Formula & Symmetry & Functional & Result \\
\hline
Ag$_2$NpO$_4$ & C2/m, no. 12 & r²SCAN+U & average Bader volume of Ag 18.5 Å^3; average Bader volume of Np 14.7 Å^3; average Bader volume of O 13.1 Å^3 \\
AuBi$_2$ & P-3m1, no. 164 & r²SCAN+rVV10 & minimum Au–Bi interatomic distance 2.86 Å \\